DFT results

Calculations on AgS (silver sulfide) (No. 15) with PET-MAD-S 1.6 (machine-learned potential) yield a volume of 20.5 Å³/atom. Calculations on ordered AlAs<sub>0.5</sub>P<sub>0.5</sub> (No. 26) with DFT-PBEsol yield an energy of mixing from AlAs and AlP in the P63mc structure of 3.949 meV/atom. Calculations on ordered K<sub>0.5</sub>Na<sub>0.5</sub>F (11-20) (No. 166) (film thickness 5.2 Å) with HSE06@PBE yield an ionization potential of 7.50 eV. Calculations on a (1 0 0) slab of IrPtGe<sub>2</sub> (iridium platinum germanide) (No. 31) (film thickness 7.3 Å) with DFT (LDA) yield a mean distance to the nearest neighbour of 2.426 Å, a distance between the film's outermost nuclei of 5.717 Å and a shortest distance between two atoms of 2.401 Å. Calculations on ordered InAl<sub>0.5</sub>Ga<sub>0.5</sub>S<sub>3</sub> (No. 146) with MACE-MPA-0 (machine-learned potential) yield a formation energy of -0.61 eV/atom. Calculations on Mg<sub>2</sub>SnZnO<sub>4</sub> (magnesium tin zinc oxide) (No. 65) with SevenNet-l3i5 (machine-learned potential) yield a formation energy of -1.70 eV/atom. With PET-OMat-S (machine-learned potential), we obtain for SnCdPAs (No. 160) a lowest optical phonon at the zone centre (negative if imaginary) of 33.21 cm⁻¹. Calculations on ordered PbTe<sub>0.5</sub>S<sub>0.5</sub> (11-20) (No. 166) (film thickness 6.5 Å) with DFT-r2SCAN yield an ionization potential of 4.46 eV. With PBE+D3, we obtain for InCuP<sub>2</sub>Se<sub>6</sub> (No. 163) (remark: doubtful: it includes the strain energy of another functional's geometry) a formation energy of -0.22 eV/atom. Calculations on a Hf-for-Ti substitution (HfTi) in TiB (titanium boride) (No. 62) (25% Hf doping) with DFT-PBEsol yield a density of states within about 0.4 eV of the Fermi level of 0.540 states/eV per atom. With DFT-PBE, we obtain for ordered CaZnS<sub>1.5</sub>Se<sub>0.5</sub> (11-20) (No. 156) (film thickness 6.3 Å) a calculated band gap of 2.39 eV. Calculations on NbWS<sub>4</sub> (niobium tungsten sulfide) (No. 187) with optB88-vdW (remark: doubtful) yield a density of states within about 0.4 eV of the Fermi level of 0.363 states/eV per atom. Calculations on an ultrathin sheet of ordered MoSeTe<sub>0.5</sub>S<sub>0.5</sub> with DFT-PBE yield a work function of 4.92 eV. Calculations on neutral antisite Al on the As sublattice (AlAs) (site 2 of 2) in ordered AlSb<sub>0.25</sub>As<sub>0.75</sub> (No. 111) (biaxially strained by +1.5% in the (001) plane, cell of 64 atoms) with r2SCAN+D4 (remark: doubtful) yield a net spin moment of the cell of 2 μB. With DFT-PBE, we obtain for a F-for-O substitution (FO) in TiO (titanium oxide) (No. 221) (1 out of 12) a density of states within about 0.4 eV of the Fermi level of 0.592 states/eV per atom. With DFT-PBE, we obtain for the (110) surface of PdSe2 (Pa-3) (8.8 Å film) a surface energy of 0.48 J/m2. Calculations on Cd3F2Br4 (I4/mmm) with DFT-r2SCAN yield a volume of 30.1 Å³/atom. Calculations on an ultrathin sheet of 1T-TiSe<sub>2</sub> (No. 164) (2-layer) with DFT-PBE yield a density of states within about 0.2 eV of the Fermi level of 0.282 states/eV per atom. With PBE+D3(BJ), we obtain for ZnHg<sub>2</sub>SeTe<sub>2</sub> (1 0 0) (No. 44) (film thickness 6.6 Å) an electron affinity of 4.19 eV. With HSE06@PBE, we obtain for neutral antisite S on the Se sublattice (SSe) in ordered CdSe<sub>0.5</sub>S<sub>0.5</sub> (No. 115) (32-atom supercell) a calculated widest gap near the Fermi level of 1.735 eV and a calculated gap between filled and empty levels of 1.735 eV. Calculations on a neutral Zn vacancy in Mg4ZnO5 (R-3m) (40-atom cell, from the pure elements) with PBEsol+D3(BJ) (remark: doubtful: it includes the strain energy of another functional's geometry) yield a formation energy of 6.48 eV. Calculations on ordered Ga<sub>0.25</sub>Al<sub>0.75</sub>As<sub>0.75</sub>Sb<sub>0.25</sub> (0 1 0) (No. 8) (film thickness 6.1 Å) with PBE0@PBE (remark: doubtful: the step to a band edge, which was taken from another method's bands, may not hold here) yield an electron affinity of 4.50 eV. Calculations on delta′-Ti<sub>2</sub>N (0 0 1) (film thickness 4.4 Å) with DFT-PBEsol yield a surface energy of 1.96 J/m2. With DFT-PBE, we obtain for Al substituting for Sn in SnGeO4 (Pmn21) (1 in 4) a lattice constant a of 3.032 Å, a lattice constant b of 9.258 Å, a lattice constant c of 4.598 Å, a mean distance from the doped site to its 6 nearest neighbours of 1.943 Å and a change in volume per atom of -3.070 %.